Q: What does r²SCAN give for GaMgZn (P-6m2)?
A: The ρ × λ (worst axis) is 12.2 ×10⁻¹⁶ Ω m².

Task: estimate the r2SCAN+rVV10 result for InOSr3 (C2/m).
Answer: formation enthalpy -1.37 eV per atom

Task: estimate the r2SCAN+rVV10 result for beta-NH4CH2O2N.
Answer: formation enthalpy -0.73 eV per atom

Task: estimate the r2SCAN+SOC result for TaO2I (Cmcm).
Answer: VB spin splitting 0.00 meV, valence-band spin-splitting coefficient α 0.00 eV Å, conduction-band spin splitting Δ_c 0.00 meV and spin-splitting parameter α of the conduction band 0.00 eV Å

Task: estimate the r²SCAN result for Li4Pd3Si (R32).
Answer: ρ × λ (worst axis) 22.6 ×10⁻¹⁶ Ω m²

Q: What does r²SCAN give for Fe3RuTa2 (P63/mmc)?
A: The shortest Fe–Fe bond length is 2.35 angstrom, the minimum iron–ruthenium bond distance d_min is 2.50 angstrom and the minimum tantalum–ruthenium bond distance d_min is 2.86 angstrom.

Q: What does r2SCAN+U+rVV10 give for Br8Cs3Mn2 (R-3m)?
A: The plasma frequency ω_p is 1.01 eV, the Fermi-surface rms average of v_F is 1.44 ×10⁵ m/s, the ρ·λ is 79.8 ×10⁻¹⁶ Ω m², the smallest intraband plasma frequency is 0.15 eV, the largest intraband plasma frequency is 1.23 eV and the product of bulk resistivity and mean free path (ρ_0λ) along the optimal axis is 53.9 ×10⁻¹⁶ Ω m².

Task: estimate the r2SCAN shifted to the HSE06 gap result for LaNbO4 (lanthanum niobate) (P2/c).
Answer: refractive index at 13° from [001] at a wavelength of 589 nm 2.08, index of refraction along b at a wavelength of 589 nm 2.11 and real part of the refractive index at 589 nm with the electric field 18° off the a axis 2.23
As measured, LaNbO4 (C2/c) has a refractive index of 2.105 (at 589 nm, middle principal value).

Task: estimate the r2SCAN+U+rVV10 result for Br8Co3Tl2 (C2/m).
Answer: electron effective mass along a direction 21° from [001] 19 m₀

Q: What does r2SCAN+U shifted to the HSE06 gap give for Ba2SrCr2O8 (P1)?
A: The 589 nm refractive index along an indicatrix axis inclined at 17° to b is 2.10, the real part of the refractive index at 589 nm with the electric field 14° off the a axis is 2.19 and the 589 nm index of refraction with vibration direction nearly normal to (001) is 2.25.

Task: estimate the r2SCAN+rVV10 result for C2H5CuO4P (P21/c).
Answer: effective density of states for holes at T = 300 K 1.3e+21 cm^-3 and separation of the two highest valence bands in the VBM spin channel 0.01 eV

Q: What does r²SCAN give for Sc2Mg3In (Fmmm)?
A: The shear modulus is 38.0 GPa, the modulus of elasticity is 92.3 GPa, the Poisson's ratio (μ) is 0.22, the mass per unit volume is 3.37 g/cc, the bulk modulus B is 54.0 GPa and the Ranganathan–Ostoja-Starzewski anisotropy index is 0.11.

Task: estimate the r²SCAN result for La3Pd2Pt (Cmmm).
Answer: unscreened Drude ħω_p 4.81 eV, smallest eigenvalue of the unscreened plasma frequency tensor 4.69 eV, lowest volume plasmon energy E_p 10.86 eV, solar absorptance at zero transmittance 46 %, visible light transmission (VLT) through a 10 nm film 24 % and energy width ΔE of the hyperbolic window 0.00 eV

Task: estimate the r2SCAN+rVV10 shifted to the HSE06 gap result for Ce2Rb3S6U (C2/m).
Answer: refractive index extrapolated to infinite wavelength 2.33, electronic part of the relative permittivity (ε_el) 5.44, real refractive index (589 nm) 2.03, double refraction at long wavelengths 0.371, double refraction for 589 nm light 0.183 and photon energy hν at the 1 per micron onset of direct absorption 1.22 eV

Q: What does r²SCAN give for GaIr2Li6 (R-3m)?
A: The ε_2 at 3 eV excluding the intraband (Drude) term is 9.9 and the ε_2 at 5 eV excluding the intraband (Drude) term is 2.8.

Q: What does r²SCAN give for Al3HfTi5 (P63/mcm)?
A: The net magnetization is 0.00 μ_B/atom.

Task: estimate the r²SCAN result for Ce2NiS4 (P21/m).
Answer: V/N 20.7 Å^3/atom

Q: What does r2SCAN shifted to the HSE06 gap give for PrAs2 (praseodymium diarsenide) (P21/c)?
A: The refractive index extrapolated to infinite wavelength is 4.04, the electronic part of the relative permittivity (ε_el) is 16.3, the real refractive index (589 nm) is 4.23, the double refraction at long wavelengths is 0.429, the double refraction for 589 nm light is 0.411 and the photon energy hν at the 1 per micron onset of direct absorption is 1.11 eV.

Q: What does r²SCAN give for CNO2Y4 (I4/mmm)?
A: The elastic stiffness C11 is 318 GPa, the elastic stiffness C12 is 73.0 GPa, the elastic stiffness C13 is 69.9 GPa, the elastic stiffness C33 is 350 GPa, the elastic stiffness C44 is 109 GPa and the elastic stiffness C66 is 108 GPa.

Q: What does r²SCAN give for Ba2CuIn4Ga3 (P-4m2)?
A: The energy width ΔE of the hyperbolic window is 0.00 eV and the mean imaginary part of the interband dielectric function from 800 to 2500 nm is 30.

Q: What does r²SCAN give for AlLa3Sn3 (C2/m)?
A: The V/N is 29.6 Å^3/atom.

Task: estimate the r2SCAN+rVV10 shifted to the HSE06 gap result for C11H6Li2N6O (Ima2).
Answer: refractive index along the a axis at 589 nm 1.76, index of refraction along b at a wavelength of 589 nm 1.70 and refractive index at 589 nm for light polarized along c 1.56

Q: What does r2SCAN+rVV10 give for C18H24CuN12O10V2 (P-1)?
A: The minimum nitrogen–hydrogen bond distance d_min is 1.02 angstrom, the minimum carbon–hydrogen bond distance d_min is 1.07 angstrom, the minimum carbon–nitrogen bond distance d_min is 1.32 angstrom, the shortest O–O bond length is 1.44 angstrom, the minimum vanadium–oxygen bond distance d_min is 1.61 angstrom and the minimum copper–nitrogen bond distance d_min is 1.99 angstrom.

Q: What does r²SCAN give for MoPd2Rh (P4mm)?
A: The ρ × λ (worst axis) is 12.9 ×10⁻¹⁶ Ω m².